compound  space group  system  method  remark  result
NbCoSe4  P-6m2  -  DFT-LDA  -  electronic density of states near the Fermi level (within about 0.2 eV) 0.793 states/eV per atom
Mg4GeHfO8  P3m1  -  DFT (PBEsol)  -  volume 11.6 Å³/atom
tetragonal barium titanium oxide  P4mm  biaxially strained by -1.2% in the (110) plane  DFT (r2SCAN)  doubtful  m_h* (harmonic average over directions) 1.217 m0
NbTaNa2O6  P4/mmm  +3.6% [110] uniaxial strain, lateral dimensions fixed  PET-OMat-S (machine-learned potential)  -  ΔE vs. the undeformed cell 15.38 meV atom⁻¹; tension-positive uniaxial stress 10.41 GPa
ZrW3S8  Pmm2  -  PBE+D3(BJ)  -  electronic density of states near the Fermi level (within about 0.4 eV) 0.280 states/eV per atom
MoV3O6  R3  biaxially strained by +2.4% in the (0001) plane  DFT (r2SCAN)  doubtful: the cells may be in different spin or electronic states, so their differences needn't come from the stated change  electronic density of states near the Fermi level (within about 0.2 eV) 0.705 states/eV per atom; spin polarization near the Fermi level 38.10 %; largest single-site spin moment (m_max) 1.878 μ_B; ΔE vs. the undeformed cell 68.15 meV atom⁻¹
Al9Pt2Ca  P6/mmm  biaxially strained by +1% in the (0001) plane  DFT (PBE)  doubtful  electronic density of states near the Fermi level (within about 0.4 eV) 0.352 states/eV per atom
GaIn3N4  Pm  -  DFT (PBEsol)  -  volume 14.4 Å³/atom